| Crystal | Space group | Case | Method | Frequency of the strongest IR mode between 50 and 120 cm⁻¹ [cm-1] | IR intensity of the strongest mode between 50 and 120 cm⁻¹ [km/mol per formula unit] | Integrated infrared intensity per unit volume over the 50–120 cm⁻¹ region [km/mol per Å³] | IR intensity ratio I_max(50–120 cm⁻¹)/I_total(full spectrum) [%] | Maximum zone-center phonon frequency without the nonanalytic correction [cm-1] |
|---|---|---|---|---|---|---|---|---|
| In6WO12 | R-3 | window: 50 120 | r²SCAN | 93 | 1610 | 7.07 | 9 | 819 |